Computed values

| Compound | System | Theory | Remark | Result |
|---|---|---|---|---|
| zinc-blende aluminum arsenide | C atom occupying an Al lattice site, net charge -1 e | PBEsol | from a small supercell, whose images affect the defect strongly | C self-force constant (same in all directions) 8.8 eV/Å² |
| amorphous Al2SiO5 | one H2 molecule, at one cell's bottleneck, in a ring of 3 Al, 3 Si and 6 O atoms, centred 1.82 Å from the nearest atom of the undisturbed glass, closest contact H to O 2.24 Å | rev-vdW-DF2 on r²SCAN+rVV10 geometries | not checked against measurements; a learned potential made the glass; bonds of the glass change | activation energy for permeation, from the gas phase to the top of the easiest path through the glass 1.17 eV; migration energy E_m (deepest site to the peak of the lowest-barrier path across the glass) 1.33 eV |